When a loss peak (mostly the Si-H stretch of SiH bonded to three Si) in the infrared difference spectrum (after less before, reacting groups only, field normal to the surface, 20 cm-1 line width) of the step BH3(g) → BH2* + H* (at two bonded surface atoms (bare Si and bare Si)) on otherwise hydrogen-terminated Si(110) surface (cell covering 1.3 square nanometres) is calculated with r2SCAN+rVV10 (remark: the product may have lower forms), the harmonic wavenumber is 2138 cm-1.
When the band of the O-H stretch of weakly hydrogen-bonded OH bonded to Si (one mode per cell) at the reacting site before the step O-H* + Ru(EtCp)(dmpd) → O-Ru(EtCp)* + Hdmpd (dmpd = 2,4-dimethylpentadienyl) on SiO2(101) (α-cristobalite, 4.9 single silanols/nm²) (cell covering 1.6 square nanometres) is calculated with PBEsol (remark: such values missed their lab check in r2SCAN+rVV10), the harmonic wavenumber is 3493 cm-1.